Calculated properties

According to PBEsol, HfO<sub>2</sub> in the monoclinic P21/c structure, Si content 3.12% of cation sites, uncompensated oxygen-vacancy content 1.56% of oxygen sites (no applied stress, one SQS realization with cell contents Hf<sub>31</sub>SiO<sub>63</sub>) (remark: not checked against measurements) has a mean static relative permittivity at constant strain of 18.4, an ε<sub>∞</sub> (mean) of 5.07, a smallest principal value of ε<sub>r</sub>^S (static) of 15.0, an intermediate principal static κ at fixed strain of 18.7 and a maximum principal value of the clamped static dielectric tensor (constant strain) of 21.6.